1. ordered Pt₄NiZn₀.₅Hg₀.₅ [I4/mmm]: vdW-DF2 E_form -0.05 eV/atom
2. ordered K₀.₅Na₀.₅SnBi [P4mm]: AM05 E_form -0.14 eV/atom
3. MnPt7 [I4/mmm]: MACE-MPA-0 (machine-learned potential) E_form -0.20 eV/atom
4. LaBiIn₂O₆ [Imm2]: WC (remark: doubtful: it includes the strain energy of another functional's geometry) E_form -1.94 eV/atom